Computed values

| Formula | Method | Remark | Reaction energy (each species adsorbed separately) [eV] |
|---|---|---|---|
| RuF5* + BH2* → RuF4* + BH2F* on Ru(0001) | optB88-vdW//rev-vdW-DF2 | this method puts whole depositions too far uphill; a bond is so stretched that an adsorbate may be little more than its pieces | -1.33 |